DFT results

Crystal & System & Theory & Remark & Ionization energy [eV] \\
\hline
LaOBiS2 & sheet, +2% biaxial strain in its plane & HSE06@PBE & - & 5.69 \\
GeBiScTe$_{4}$ & isolated sheet & PBEsol & doubtful & 5.69 \\
ordered Mo$_{0.25}$W$_{0.75}$Se$_{2}$ & isolated sheet, isotropic in-plane strain of +3% & LAK & - & 5.42 \\
MoSSe & sheet, +0.8% uniaxial strain in its plane, at right angles to a shortest lattice vector & LDA & doubtful & 6.25 \\
CdSn$_{3}$O$_{4}$ & isolated sheet & LDA & doubtful & 4.50 \\
InSe & isolated sheet & r2SCAN & - & 6.24 \\
WSSe & isolated sheet, isotropic in-plane strain of +1.6% & LAK & doubtful & 5.13 \\
Ga$_{4}$Te$_{2}$SeS & isolated sheet, isotropic in-plane strain of +2.4% & PBEsol & doubtful & 5.46 \\